tungsten at the sigma-3 (110) CSL twist boundary of body-centred cubic Mo, substituting on the most compressed Mo site, one solute atom per 0.84 nm²
functional: r2SCAN
remark: this method missed its lab check
segregation energy from a substitutional site in bulk Mo (negative if bound): 0.01 eV